First-principles data

(010)-oriented monoclinic HfO2 between two (001)-oriented TiN electrodes with O added at an areal density of 3.7 nm⁻², O atom (bonded to 2 Ti at 1.80 to 2.65 Å and 1 Hf at 1.96 Å; bonded to the added Ti; 1.8 Å into the monoclinic HfO2(010) from the electrode's outer plane) at Ti on Hf's site (3.2 Å into the monoclinic HfO2(010) from the electrode's outer plane) in a stack; r2SCAN ΔSCF (remark: atoms' shifts narrowly missed their lab check; one small model of the interface; the shift's zero is unsure by a few tenths of an eV); O 1s BE shift (zero at the mean line of defect-free monoclinic HfO2(010), 3–5.5 Å from the metal): -1.05 eV
InGaZnO4 (amorphous, low density, 4.75 g/cm³), random atom, defect-free; LAK ΔSCF on r2SCAN geometries (remark: not checked against measurements; a learned potential made the glass); chemical shift of the O 1s binding energy with respect to its average in the defect-free film, averaged over the 7 O atoms bound to 2 Ga and 1 Zn: 0.34 eV; chemical shift of the O 1s binding energy with respect to its average in the defect-free film, averaged over the 9 O atoms bound to 2 In and 1 Ga: -0.18 eV; O 1s core-level shift (CLS) averaged over the 3 sites with 2 In, 1 Ga and 1 Zn as bonded neighbours, referenced to the mean O binding energy in the defect-free film: 0.12 eV; chemical shift of the O 1s binding energy with respect to its average in the defect-free film, averaged over the 4 O atoms bound to 2 In and 1 Zn: -0.58 eV; chemical shift of the O 1s binding energy with respect to its average in the defect-free film, averaged over the 6 O atoms bound to 1 In and 2 Ga: 0.42 eV; O 1s core-level shift (CLS) averaged over the 14 sites with 1 In, 1 Ga and 1 Zn as bonded neighbours, referenced to the mean O binding energy in the defect-free film: -0.13 eV
HfO4Zr [Pc, No. 7], nitrogen-on-oxygen substitution, polar orthorhombic phase, Hf and Zr in alternate (001) planes, charge -1, on the O site with 2 Hf at 2.12 to 2.24 Å and 2 Zr at 2.15 to 2.26 Å, atom: O with 2 Hf at 2.10 to 2.12 Å and 1 Zr at 2.14 Å, 4.2 Å from the defect; r2SCAN ΔSCF (remark: such values missed their lab check); O 1s core-level shift relative to the same site in the perfect crystal: -0.27 eV; O 1s binding energy minus its site-averaged value in the defect-free lattice: -0.50 eV; O 1s initial-state CLS vs. the equivalent site in defect-free bulk: -0.24 eV; screening contribution to the O 1s binding-energy shift with respect to the corresponding site in the pristine crystal: -0.03 eV
amorphous InZnO_x (In/Zn = 1/2), O atom (neighbours Zn at 1.99 Å (which has 5 O), Zn at 2.00 Å (4 O), Zn at 2.01 Å (4 O), In at 2.15 Å (5 O); 2.54 Å from the defect) at interstitial H (charge -1; as H on metal; nearest metals Zn at 1.6 Å, Zn at 1.8 Å, Zn at 2.3 Å, Zn at 3.1 Å and In at 3.3 Å); r2SCAN ΔSCF (remark: not checked against measurements; a learned potential made the glass; usually not the lowest form at this charge; includes a lasting rearrangement of the glass; without the cell's charged background, about 0.2 eV higher per unit of positive charge); core-electron binding energy shift ΔCEBE of O 1s from the O mean in the defect-free film: -0.43 eV
slab of GaN with SiO2-covered polar faces, O atom (bonded to 1 Si at 1.58 Å and 1 Ga at 1.81 Å with an angle of 133°; 2.9 Å from the defect's centre; 3.2 Å into the amorphous SiO2 from the interface at the N face (000-1) of GaN) at interstitial H (charge -1; 4.0 Å into the amorphous SiO2 from the interface at the N face (000-1) of GaN) in a stack; HSE06 ΔSCF (remark: atoms' shifts narrowly missed their lab check; one small model of the interface; atoms move off their sites; not converged with the cell's size); O 1s binding energy shift with respect to the same atom without the defect: -0.60 eV
amorphous In-Ga-Zn oxide (In:Ga:Zn = 2:1:1), O atom (neighbours Ga at 1.85 Å (which has 4 O), Zn at 1.99 Å (4 O), In at 2.12 Å (6 O), In at 2.33 Å (5 O)), defect-free, quenched sample 5; LAK ΔSCF on r2SCAN geometries (remark: not checked against measurements; a learned potential made the glass); core-electron binding energy shift ΔCEBE of O 1s from the O mean in the defect-free film: 0.27 eV
(0001)-oriented β-Si3N4 with surface concentrations of 6.0 × 10¹⁴ NH2/cm² and 6.0 × 10¹⁴ NH/cm², O atom (in C4H8O; bonded to C, and to Si of the surface) of reacted butanal (turned into C4H10NO (with NH2 from the slab, on Si)), adsorbate coverage of 0.67 per nm²; HSE06 ΔSCF on r2SCAN+rVV10 geometries (remark: not checked against measurements; other products may be lower); core-level O 1s binding-energy shift (relative to O bonded to C in gaseous butanal): -2.44 eV
clean NiSi(010) slab (Miller indices referred to the Pnma cell with b shortest), O atom (bonded to N, and to Si of the surface) of intact adsorbed NO, adsorbate coverage of 0.89 per nm²; r2SCAN ΔSCF on r2SCAN+rVV10 geometries (remark: not checked against measurements; the thin slab distorts; the surface is metastable, as it has a lower form; at best metastable, as a reacted form is lower); EB(O 1s) + Φ(adsorbate-free surface) − EB(O 1s of O bonded to 2 H in gas-phase H2O): -4.12 eV; O 1s BE shift due to initial-state effects, relative to O with bonds to 2 H in H2O vapor, with the adsorbate-free surface's WF added: 1.31 eV; O 1s binding-energy shift due to final-state effects, relative to oxygen bonded to 2 hydrogen atoms in gaseous H2O, after adding the work function of the surface without adsorbates: -5.43 eV
SiO2(101) (α-cristobalite, single SiOH: 4.9 nm⁻²), O atom (in C10H25HfN2O; bonded to C and Hf; accepting an H bond from O) of the adsorbed product of the step O-Hf(NEtMe)3* + tBuOH → O-Hf(NEtMe)2(OtBu)* + HNEtMe (earlier: Hf(NEtMe)4 binds at O-H and loses NEtMe as HNEtMe), adsorbate coverage of 0.61 per nm²; HSE06 ΔSCF on r2SCAN+rVV10 geometries (remark: not checked against measurements; the product may have lower forms); core-level O 1s binding-energy shift (relative to O bonded to H and C in gaseous tBuOH): -1.98 eV
amorphous In-Ga-Zn oxide (In:Ga:Zn = 1:3:2), O atom (neighbours Zn at 1.97 Å (which has 4 O), In at 2.06 Å (4 O), In at 2.08 Å (5 O); 2.55 Å from the defect) at interstitial H (charge -1; as H on metal; nearest metals Ga at 1.5 Å, Zn at 2.5 Å, In at 2.5 Å, Ga at 3.0 Å and Zn at 3.4 Å); r2SCAN ΔSCF (remark: not checked against measurements; a learned potential made the glass; usually not the lowest form at this charge; without the cell's charged background, about 0.2 eV higher per unit of positive charge); core-electron binding energy shift ΔCEBE of O 1s from the O mean in the defect-free film: -0.95 eV
clean (111) surface of rhodium, O atom (in O2; bonded to O, and to Rh of the surface) of reacted O3 (split into O (on Rh) and O2 (on Rh)), adsorbate coverage of 1.01 per nm²; r2SCAN ΔSCF on r2SCAN+rVV10 geometries (remark: not checked against measurements; other products may be lower); core-level O 1s binding-energy shift (relative to O bonded to 2 O in gaseous O3, after adding the adsorbate-free surface's work function): -11.66 eV; initial-state part of the O 1s shift (relative to O bonded to 2 O in gaseous O3, after adding the adsorbate-free surface's work function): -6.00 eV; final-state (screening) part of the O 1s shift (relative to O bonded to 2 O in gaseous O3, after adding the adsorbate-free surface's work function): -5.66 eV
bixbyite In2O3 [Ia-3, No. 206], selenium-on-oxygen substitution, charge 0, atom: O with 4 In at 2.09 to 2.25 Å, 4.3 Å from the defect; r2SCAN ΔSCF (remark: such values missed their lab check); O 1s core-level binding energy shift from the defect-free crystal: 0.32 eV; initial-state term of ΔEB(O 1s) (defective minus perfect crystal): 0.27 eV; final-state term of the O 1s CLS (referenced to the defect-free bulk): 0.05 eV
amorphous Al2O3 on the (001) surface of bixbyite In2O3, O atom (bonded to 4 In at 2.15 to 2.22 Å; 4.2 Å from the defect's centre; 2.7 Å into the bixbyite In2O3 from the interface) at an O vacancy with added 2 F (charge 0; 0.8 Å into the amorphous Al2O3 from the interface) in a stack; PBEsol ΔSCF on HSE06 geometries (remark: atoms' shifts narrowly missed their lab check; one small model of the interface; includes a wider rearrangement of the stack); core-level O 1s binding-energy shift (relative to the mean line inside the bixbyite In2O3 without the defect): 0.25 eV; initial-state part of the O 1s shift (relative to the mean line inside the bixbyite In2O3 without the defect): 0.20 eV; final-state (screening) part of the O 1s shift (relative to the mean line inside the bixbyite In2O3 without the defect): 0.05 eV
a-InGaZnO (In:Ga:Zn = 4:1:1), O atom (neighbours Ga at 1.84 Å (which has 4 O), In at 2.08 Å (5 O), In at 2.14 Å (5 O), Zn at 2.32 Å (5 O); 2.85 Å from the defect) at an O vacancy holding two H (charge 0; as two H on metals; the missing O was bonded to 2 In, 1 Ga and 1 Zn; nearest metals Ga at 2.0 Å, In at 2.4 Å, Zn at 2.4 Å, In at 2.5 Å and In at 3.2 Å); LAK ΔSCF on r2SCAN geometries (remark: not checked against measurements; a learned potential made the glass); core-electron binding energy shift ΔCEBE of O 1s from the O mean in the defect-free film: 0.76 eV
amorphous HfO2 with 6.7 OH groups/nm², O atom (bonded to C, and to Hf of the surface) of intact adsorbed HCOOH, adsorbate coverage of 0.84 per nm²; PBEsol ΔSCF on r2SCAN+rVV10 geometries (remark: not checked against measurements; one small patch, and a learned potential made the glass; at best metastable, as a reacted form is lower; less sure, as electrons probably drifted into a level that the hole pulls down); ΔEB(O 1s) relative to C-bonded O in HCOOH gas: -1.39 eV
hydroxylated α-Al2O3(0001), with 15.3 bridging OH per nm², O atom (in C3H8AlO2; bonded to H and Al) of the adsorbed product of the step O-AlMe(OiPr)* + H2O → O-Al(OH)(OiPr)* + CH4 (earlier: AlMe2(OiPr) monomer binds at O-H and loses Me as CH4), coverage 0.73 per nm²; r2SCAN ΔSCF on r2SCAN+rVV10 geometries (remark: not checked against measurements; the product may have lower forms); O 1s binding energy shift relative to O bonded to 2 H in gas-phase H2O: -4.58 eV; initial-state contribution to the oxygen 1s chemical shift from oxygen with 2 bonded hydrogen neighbours in H2O vapour: -2.35 eV; screening contribution to the O 1s binding energy shift with respect to O bound to 2 H atoms in gaseous H2O: -2.23 eV
(110)Si/SiO2 structure, O atom (bonded to 2 Si at 1.63 to 1.64 Å with an angle of 141°; 1.6 Å from the defect's centre; 0.5 Å into the Si from the interface) at a Si vacancy (charge +1; spin moment 1 μB; 1.0 Å into the Si from the interface) in a stack; r2SCAN ΔSCF on HSE06 geometries (remark: atoms' shifts narrowly missed their lab check; one small model of the interface; the mean of any spin-split line; atoms move off their sites; includes this model's interface dipole); ΔEB(O 1s) referenced to the average line position inside the a-SiO2 layer without the defect: -0.24 eV
amorphous HfO2 on amorphous InGaZnO4, O atom (bonded to 2 Zn at 1.85 to 1.89 Å and 1 In at 2.01 Å; 2.8 Å from the defect's centre; 0.2 Å into the amorphous InGaZnO4 from the interface) at an O vacancy with added F (charge +1; 2.6 Å into the amorphous InGaZnO4 from the interface) in a stack; PBEsol ΔSCF on HSE06 geometries (remark: atoms' shifts narrowly missed their lab check; one small model of the interface; includes a wider rearrangement of the stack); ΔEB(O 1s) referenced to the average line position inside the a-InGaZnO4 layer without the defect: -0.30 eV; O 1s initial-state shift with respect to the average binding energy in the interior of the amorphous InGaZnO4 without the defect: -0.38 eV; final-state relaxation component of the oxygen 1s photoemission shift from the average line inside the amorphous InGaZnO4 before the defect is introduced: 0.08 eV
0.5 ML O(3-fold hollow)/Mo(110)-(2×1), O atom (bonded to C, and to 2 Mo of the surface) of intact adsorbed butanal, adsorbate coverage of 0.89 per nm²; PBEsol ΔSCF on r2SCAN+rVV10 geometries (remark: not checked against measurements); core-level O 1s binding-energy shift (relative to O bonded to C in gaseous butanal, after adding the adsorbate-free surface's work function): -1.76 eV
amorphous Al2O3 on amorphous InGaZn4O7, O atom (bonded to 2 Al at 1.79 to 1.83 Å and 1 Zn at 2.11 Å; 4.1 Å from the defect's centre; 0.6 Å into the amorphous Al2O3 from the interface) at an O vacancy with 2 N in place of 2 O beside it (charge +2; 1.2 Å into the amorphous Al2O3 from the interface) in a stack; HSE06 ΔSCF (remark: atoms' shifts narrowly missed their lab check; one small model of the interface; includes a wider rearrangement of the stack; includes this model's interface dipole); ΔEB(O 1s) referenced to the average line position inside the a-InGaZn4O7 layer without the defect: 1.07 eV
a-InGaZnO (In:Ga:Zn = 1:3:6), O atom (neighbours Zn at 2.01 Å (which has 3 O), In at 2.07 Å (5 O), In at 2.08 Å (5 O); 3.13 Å from the defect) at an O vacancy holding one H (charge -1; as H on metal; the missing O was bonded to 1 Ga and 3 Zn; nearest metals Ga at 1.7 Å, Zn at 2.0 Å, Zn at 2.7 Å, Zn at 3.1 Å and Zn at 3.2 Å); r2SCAN ΔSCF (remark: not checked against measurements; a learned potential made the glass; it may ionize in a larger cell; metals trap two of the electrons, and in HSE06 such forms are almost never as stable as charge +1; without the cell's charged background, about 0.2 eV higher per unit of positive charge); core-electron binding energy shift ΔCEBE of O 1s from the O mean in the defect-free film: -1.03 eV